Simulation summary

LDA run on TaHf2SSe5 (Cm, no. 8) finished: electronic density of states near the Fermi level (within about 0.2 eV) = 0.339 states/eV per atom
MS-PBEl run on Ta4AuC2Sb (P-6m2, no. 187) finished: calculated bandgap energy = 0.00 eV
optB88-vdW run on CSe2 (P42/mnm, no. 136), pressure: 1.5 GPa finished: average volume per atom = 26.3 Å³/atom
PBEsol run on MoTa2W5 (Pm, no. 6) finished: heat of formation = -0.08 eV/atom
rVV10 run on AuInF5 (P4/n) (remark: doubtful: differences from other cells or methods may come from unequal k-meshes, smearings or other settings) finished: electronic density of states near the Fermi level (within about 0.4 eV) = 0.314 states/eV per atom
r2SCAN+D3(BJ) run on W2Mo2S2Te5Se (Cm, no. 8), under biaxial strain of +3% in the (001) plane, other dimensions fixed (remark: doubtful) finished: m_e* = 0.55 m₀
PBEsol run on Ba2PbSn2O7 (I4/mmm), at 10 GPa finished: calculated lowest direct band-gap energy E_dir = 3.178 eV
LDA run on W4Ni3 (P6/mmm, no. 191) finished: electronic density of states near the Fermi level (within about 0.2 eV) = 1.073 states/eV per atom
r2SCAN+D3(BJ) run on AuSe2Br6 (P-1) finished: a-axis length = 4.304 Å, unit-cell edge length b = 7.650 Å, length of lattice vector c = 8.802 Å, D_calc = 4.974 g/cc, average nearest-neighbor distance = 2.404 Å, minimum first-shell distance around Br = 2.335 Å
PBEsol run on ScBr3 (P63/m) finished: calculated lowest direct band-gap energy E_dir = 2.345 eV; vs lab value: ScBr3 (R-3): optical gap = 3.5 eV (p to d band edge, approximate, optical absorption)
PET-OMat-S (machine-learned potential) run on Ir3PdNi4 (Pmm2) (remark: without LO-TO splitting) finished: top zone-centre optical mode = 252 cm-1
MACE-MPA-0 (machine-learned potential) run on AlPO2Se2 (P1, no. 1) finished: heat of formation = -1.46 eV/atom